DFT results

* MgZnCdSnSe$_{4}$ [I$\bar{4}$, No. 82]: Hartree-Fock (remark: without LO-TO splitting) highest-frequency Γ mode without LO–TO splitting 247 cm⁻¹
* BaPd$_{2}$ [P6/mmm, No. 191]: GGA-PBEsol bulk modulus B$_{0}$ 64 GPa
* Fe$_{2}$C [I4/mcm, No. 140]: HSE06 (remark: doubtful) volume 9.5 Å³ per atom
* Ga$_{3}$In$_{2}$Bi$_{5}$ [I$\bar{4}$m2, No. 119], +2.4% biaxial strain in the (100) plane, other dimensions held: optB88-vdW calculated VBM–CBM gap 0.00 eV